Au₄Pt in I4/m by r2SCAN => interband ε2 (0.5 eV) 21, interband ε2 (0.75 eV) 7.1, interband ε2 (1 eV) 8.2, interband ε2 (1.25 eV) 12, interband ε2 (1.5 eV) 12, interband ε2 (2 eV) 14
Ge₂LaPd in Immm by r2SCAN => interband ε2 (3 eV) 14, interband ε2 (5 eV) 9.2
CoIrSi₄Y₂ in Amm2 by r2SCAN => interband ε2 (3 eV) 11, interband ε2 (5 eV) 9.0
As₄CS₃Y₈ in R3̄m by r2SCAN => interband ε2 (3 eV) 6.4, interband ε2 (5 eV) 8.1
Ag₄Al₅La₂ in Immm by r2SCAN => interband ε2 (3 eV) 12, interband ε2 (5 eV) 6.7
BaBi₂Zn in P4/nmm by r²SCAN+rVV10 => interband ε2 (3 eV) 16, interband ε2 (5 eV) 8.1
La₄PS₂Te in P2/m by r²SCAN+rVV10 => interband ε2 (3 eV) 4.4, interband ε2 (5 eV) 7.0
Ba3AgGa2 in Cmmm by r2SCAN => interband ε2 (0.5 eV) 35, interband ε2 (0.75 eV) 43, interband ε2 (1 eV) 42, interband ε2 (1.25 eV) 26, interband ε2 (1.5 eV) 16, interband ε2 (2 eV) 10
GaPd₅ in Cmmm by r2SCAN => interband ε2 (3 eV) 11, interband ε2 (5 eV) 5.8
LiTl₄Y₃ in R3̄m by r2SCAN => interband ε2 (0.5 eV) 80, interband ε2 (0.75 eV) 44, interband ε2 (1 eV) 32, interband ε2 (1.25 eV) 26, interband ε2 (1.5 eV) 27, interband ε2 (2 eV) 22
KFeTc2O8 in C2/m by r²SCAN+U => interband ε2 (0.5 eV) 11, interband ε2 (0.75 eV) 0.66, interband ε2 (1 eV) 1.2, interband ε2 (1.25 eV) 4.3, interband ε2 (1.5 eV) 1.3, interband ε2 (2 eV) 0.45
Cr₃NRu in Pm3̄m by r2SCAN => interband ε2 (0.5 eV) 69, interband ε2 (0.75 eV) 48, interband ε2 (1 eV) 50, interband ε2 (1.25 eV) 46, interband ε2 (1.5 eV) 41, interband ε2 (2 eV) 30
Ir₂LaNb₂ in I4/mmm by r2SCAN => interband ε2 (0.5 eV) 18, interband ε2 (0.75 eV) 26, interband ε2 (1 eV) 21, interband ε2 (1.25 eV) 21, interband ε2 (1.5 eV) 20, interband ε2 (2 eV) 25
CeCo4B4 in P42/nmc by r2SCAN => interband ε2 (3 eV) 15, interband ε2 (5 eV) 8.5
TaWAl2 in Pm by r2SCAN => interband ε2 (0.5 eV) 19, interband ε2 (0.75 eV) 29, interband ε2 (1 eV) 25, interband ε2 (1.25 eV) 27, interband ε2 (1.5 eV) 28, interband ε2 (2 eV) 24
Al₁₁Hf₅ in P4mm by r2SCAN => interband ε2 (3 eV) 19, interband ε2 (5 eV) 12